Compound, System, Theory, Remark, Result
equilibrium [NbCl5(H2O)](aq) + Cl⁻(aq) ⇌ [NbCl6]⁻(aq) + H2O, -, LC-ωPBE-D3(BJ)/SMD//B3LYP-D4 with no outer waters, the same calculation in ωB97M-V/SMD missed its lab check; the method's mean absolute error on like measurements is 8.8 log units, log₁₀ K_bind (25 °C) 10.9
aqueous complexation reaction [PtCl(H2O)3]⁺ + Cl⁻ = [PtCl2(H2O)2]⁰ + H2O, -, DLPNO-CCSD(T)/CBS//B3LYP-D4 plus ωB97M-V/SMD solvation with no outer waters, the same calculation in ωB97M-V/SMD missed its lab check; the method's mean absolute error on like measurements is 9.5 log units, log₁₀ K_bind (25 °C) 16.6
reaction of [Zn(H2O)6]²⁺ with NH3 in water to give [Zn(NH3)(H2O)5]²⁺ and H2O, -, PBE0-D3(BJ)/SMD//B3LYP-D4 with no outer waters, the same calculation in ωB97M-V/SMD missed its lab check; the method's mean absolute error on like measurements is 8.8 log units, log₁₀ K_bind (25 °C) 5.9
the aqueous equilibrium [Zn(NH3)(H2O)5]²⁺ + NH3 ⇌ [Zn(NH3)2(H2O)4]²⁺ + H2O, -, DLPNO-CCSD(T)/CBS//B3LYP-D4 plus ωB97M-V/SMD solvation with no outer waters, the same calculation in ωB97M-V/SMD missed its lab check; the method's mean absolute error on like measurements is 9.5 log units, log₁₀ K_bind (25 °C) 4.1
[Fe(H2O)6]³⁺ + C2H4NO2⁻ ⇌ [Fe(C2H5NO2)(OH)(H2O)4]²⁺ + H2O in water, "ligand, in any protonation state: glycinate", ωB97M-V/SMD//B3LYP-D4 with 12 explicit outer waters, this method missed its lab check; the method's mean absolute error on like measurements is 1.8 log units, log₁₀ K_bind (25 °C) 9.8; standard Gibbs free energy of reaction at 25 °C -55.9 kJ/mol
aqueous complexation of [Fe(H2O)6]³⁺ with the dianion C4H5NO4²⁻ yielding [Fe(C4H5NO4)(H2O)3]⁺ plus 3 H2O, "ligand, in any protonation state: iminodiacetate", ωB97M-V/C-PCM//B3LYP-D4 with no outer waters, the same calculation in ωB97M-V/SMD missed its lab check, log₁₀ K_bind (25 °C) 50.2
the aqueous equilibrium [Mn(H2O)6]²⁺ + C2H8N2 ⇌ [Mn(C2H8N2)(H2O)4]²⁺ + 2 H2O, "ligand, in any protonation state: ethylenediamine", PBE0-D3(BJ)/SMD//B3LYP-D4 with no outer waters, the same calculation in ωB97M-V/SMD missed its lab check; the method's mean absolute error on like measurements is 8.8 log units, log₁₀ K_bind (25 °C) 9.7
Cl⁻ coordination to aqueous [RhCl4(H2O)2]⁻ that releases H2O and forms [RhCl5(H2O)]²⁻, -, LC-ωPBE-D3(BJ)/SMD//B3LYP-D4 with no outer waters, the same calculation in ωB97M-V/SMD missed its lab check; the method's mean absolute error on like measurements is 8.8 log units, log₁₀ K_bind (25 °C) 2.8
reaction [Ca(H2O)9]²⁺ + F⁻ ⇌ [CaF(H2O)7]⁺ + 2 H2O in aqueous solution, -, ωB97M-V/SMD//B3LYP-D4 with no outer waters, this method missed its lab check; the method's mean absolute error on like measurements is 8.1 log units, log₁₀ K_bind (25 °C) 14.9; standard Gibbs free energy of reaction at 25 °C -84.9 kJ/mol
the aqueous equilibrium [Co(H2O)6]³⁺ + C4H4O6²⁻ ⇌ [Co(C4H4O6)(H2O)4]⁺ + 2 H2O, "ligand, in any protonation state: L-tartrate", ωB97M-V/SMD//B3LYP-D4 with no outer waters, this method missed its lab check; the method's mean absolute error on like measurements is 8.1 log units, log₁₀ K_bind (25 °C) 27.4; standard Gibbs free energy of reaction at 25 °C -156.6 kJ/mol
formation of [Ce(HO2)(H2O)6]²⁺ and 2 H2O from [Ce(H2O)8]³⁺ and HO2⁻ in aqueous solution, "ligand, in any protonation state: peroxide", ωB97M-V/SMD//B3LYP-D4 with no outer waters, this method missed its lab check; the method's mean absolute error on like measurements is 8.1 log units, log₁₀ K_bind (25 °C) 13.5; standard Gibbs free energy of reaction at 25 °C -77.3 kJ/mol
reaction [Sr(H2O)9]²⁺ + HPO4²⁻ ⇌ [Sr(HPO4)(H2O)7] + 2 H2O in aqueous solution, "ligand, in any protonation state: phosphate", ωB97M-V/SMD//B3LYP-D4 with 12 explicit outer waters, this method missed its lab check; the method's mean absolute error on like measurements is 1.8 log units, log₁₀ K_bind (25 °C) -1.2; standard Gibbs free energy of reaction at 25 °C 6.7 kJ/mol
aqueous equilibrium [Al(H2O)6]³⁺ + C6H6NO6³⁻ ⇌ [Al(C6H6NO6)(H2O)2] + 4 H2O, "ligand, in any protonation state: nitrilotriacetate", PBE0-D3(BJ)/SMD//B3LYP-D4 with no outer waters, the same calculation in ωB97M-V/SMD missed its lab check; the method's mean absolute error on like measurements is 8.8 log units, log₁₀ K_bind (25 °C) 47.4
reaction of [Cu(C3H4N2)(H2O)5]²⁺ with C3H4N2 in water to give [Cu(C3H4N2)2(H2O)4]²⁺ and H2O, "ligand, in any protonation state: pyrazole", r2SCAN-D4/SMD//B3LYP-D4 with no outer waters, the same calculation in ωB97M-V/SMD missed its lab check; the method's mean absolute error on like measurements is 8.8 log units, log₁₀ K_bind (25 °C) 3.7
formation of [Fe(C2H8N2)(H2O)4]²⁺ from [Fe(H2O)6]²⁺ and C2H8N2 with release of 2 H2O in aqueous solution, "ligand, in any protonation state: ethylenediamine", PBE0-D3(BJ)/SMD//B3LYP-D4 with 12 explicit outer waters, the same calculation in ωB97M-V/SMD missed its lab check; the method's mean absolute error on like measurements is 2.2 log units; a structure keeps a stray imaginary mode, log₁₀ K_bind (25 °C) 9.7
reaction [FeCl3(H2O)3] + Cl⁻ ⇌ [FeCl4]⁻ + 3 H2O in aqueous solution, -, r2SCAN-D4/SMD//B3LYP-D4 with 12 explicit outer waters, the same calculation in ωB97M-V/SMD missed its lab check; the method's mean absolute error on like measurements is 1.9 log units, log₁₀ K_bind (25 °C) -4.8